First-principles data

r2SCAN run on SiGe (F-43m) at a substitutional V doping level of 7.3×10²⁰ cm⁻³ (Si-site dopant fraction x = 3.12%), alloy with chemical order, periodic uncharged dopants, r2SCAN-optimized lattice of the undoped material, site-symmetry group -43m (remark: not checked against measurements) finished: mean nearest-neighbor distance of V = 2.460 Å, displacement of V from the lattice site = 0.00 Å, magnetic moment per dopant = 2.2 μB, mean nearest-neighbor distance of the replaced atom in the undoped host = 2.402 Å